Simulation summary

Cd₅HgSe₄Te₂ (#156), +3% uniaxial strain along [11-20] / Stillinger-Weber (force field) / lowest optical phonon at the zone centre (negative if imaginary): 26.66 cm⁻¹
Cu₂InAlTe₂Se₂ (#1) / DFT (PBEsol) / lowest optical phonon at the zone centre (negative if imaginary): 55.49 cm⁻¹